monoclinic hafnium dioxide (P2₁/c, monoclinic), ruthenium incorporated on the hafnium sublattice (RuHf), in its lowest form at each charge
functional: DFT-r2SCAN
remark: the supercell may bias an open shell's anisotropy; not checked against measurements
strain derivative of the defect formation energy, dE_f/dε, for biaxial tension in the (001) plane, q = -1, E_F at the VBM: 16 meV/%
formation energy change per unit tensile strain under [100] uniaxial stress, q = -1, E_F at the valence band maximum: -52 meV/%

InGaZnO4 (P2/m), W on Ga's site, with its cations ordered, in its lowest form at each charge
functional: DD-r2SCAN
remark: the supercell may bias an open shell's anisotropy; not checked against measurements
strain derivative of the defect formation energy, dE_f/dε, for biaxial tension in the (001) plane, q = +2, E_F at the VBM: 72 meV/%
formation energy change per unit tensile strain under [100] uniaxial stress, q = +2, E_F at the valence band maximum: 15 meV/%

A-lanthanum(III) oxide, nitrogen–vacancy defect pair (NO–VO), in its lowest form at each charge
functional: DFT-HSE06
remark: the supercell may bias an open shell's anisotropy; not checked against measurements
dE_f/dε for biaxial strain in the (001) plane, tension positive, q = 0: -126 meV/%
slope of defect formation energy vs. axial tensile strain, uniaxial stress in the [100] direction, q = 0: -21 meV/%

monoclinic HZO (Pc, monoclinic), chromium incorporated on the hafnium sublattice (CrHf), an ordered alloy, in its lowest form at each charge
functional: DD-r2SCAN
remark: the supercell may bias an open shell's anisotropy; not checked against measurements
dE_f/dε for biaxial strain in the (001) plane, tension positive, q = 0: 41 meV/%
slope of defect formation energy vs. axial tensile strain, uniaxial stress in the [100] direction, q = 0: -26 meV/%

β-silicon nitride, native nitrogen interstitial (Nᵢ), in its lowest form at each charge
functional: DD-r2SCAN
remark: the supercell may bias an open shell's anisotropy; not checked against measurements
dE_f/dε for biaxial strain in the (001) plane, tension positive, q = 0: -436 meV/%
minimum ∂E_form/∂ε over orientations, uniaxial tension along [100] with lateral relaxation, charge state 0: -210 meV/%
maximum ∂E_form/∂ε over orientations, uniaxial tension along [100] with lateral relaxation, charge state 0: -21 meV/%

alpha-quartz germanium oxide, fluorine–vacancy defect pair (FO–VGe), in its lowest form at each charge
functional: DFT-HSE06
remark: the supercell may bias an open shell's anisotropy; not checked against measurements
dE_f/dε for biaxial strain in the (001) plane, tension positive, q = 0: 79 meV/%
minimum ∂E_form/∂ε over orientations, uniaxial tension along [100] with lateral relaxation, charge state 0: -19 meV/%
maximum ∂E_form/∂ε over orientations, uniaxial tension along [100] with lateral relaxation, charge state 0: 124 meV/%

beta-gallia (C2/m, monoclinic), fluorine–lithium defect pair (FO–LiGa), in its lowest form at each charge
functional: DFT-HSE06
remark: the supercell may bias an open shell's anisotropy; not checked against measurements
strain derivative of the defect formation energy, dE_f/dε, for biaxial tension in the (001) plane, q = +1, E_F at the VBM: -113 meV/%
formation energy change per unit tensile strain under [100] uniaxial stress, q = +1, E_F at the valence band maximum: -67 meV/%

MgO (Fm-3m), Ti on Mg's site, in its lowest form at each charge
functional: DFT-HSE06
remark: the supercell may bias an open shell's anisotropy; not checked against measurements
dE_f/dε for biaxial strain in the (001) plane, tension positive, q = 0: -53 meV/%
slope of defect formation energy vs. axial tensile strain, uniaxial stress in the [110] direction, q = 0: -25 meV/%

α-aluminium oxide, rhodium incorporated on the aluminum sublattice (RhAl), in its lowest form at each charge
functional: DD-r2SCAN
remark: the supercell may bias an open shell's anisotropy; not checked against measurements
strain derivative of the defect formation energy, dE_f/dε, for biaxial tension in the (001) plane, q = +1, E_F at the VBM: -60 meV/%
formation energy change per unit tensile strain under [100] uniaxial stress, q = +1, E_F at the valence band maximum: -21 meV/%

monoclinic ZrO2 (P21/c), Ru on Zr's site, in its lowest form at each charge
functional: DFT-r2SCAN
remark: the supercell may bias an open shell's anisotropy; not checked against measurements
strain derivative of the defect formation energy, dE_f/dε, for biaxial tension in the (001) plane, q = -1, E_F at the VBM: 28 meV/%
formation energy change per unit tensile strain under [100] uniaxial stress, q = -1, E_F at the valence band maximum: -46 meV/%

bixbyite indium sesquioxide (Ia3̄, cubic), vacant indium site (VIn), in its lowest form at each charge
functional: DFT-HSE06
remark: the supercell may bias an open shell's anisotropy; not checked against measurements
minimum dE_f/dε over defect orientations for biaxial tensile strain in the (001) plane, charge state 0: -72 meV/%
largest (most positive or least negative) strain derivative of the formation energy among defect orientations, (001) biaxial tension, q = 0: 1 meV/%
minimum ∂E_form/∂ε over orientations, uniaxial tension along [110] with lateral relaxation, charge state 0: -60 meV/%
maximum ∂E_form/∂ε over orientations, uniaxial tension along [110] with lateral relaxation, charge state 0: 60 meV/%

alpha-quartz SiO2 (P3221), P on Si's site next to interstitial O, in its lowest form at each charge
functional: DFT-r2SCAN
remark: the supercell may bias an open shell's anisotropy; not checked against measurements
dE_f/dε for biaxial strain in the (001) plane, tension positive, q = 0: -19 meV/%
minimum ∂E_form/∂ε over orientations, uniaxial tension along [100] with lateral relaxation, charge state 0: -10 meV/%
maximum ∂E_form/∂ε over orientations, uniaxial tension along [100] with lateral relaxation, charge state 0: -6 meV/%

sinoite (disilicon dinitride oxide), cobalt incorporated on the silicon sublattice (CoSi), in its lowest form at each charge
functional: DD-r2SCAN
remark: the supercell may bias an open shell's anisotropy; not checked against measurements
strain derivative of the defect formation energy, dE_f/dε, for biaxial tension in the (001) plane, q = -1, E_F at the VBM: -171 meV/%
formation energy change per unit tensile strain under [100] uniaxial stress, q = -1, E_F at the valence band maximum: -101 meV/%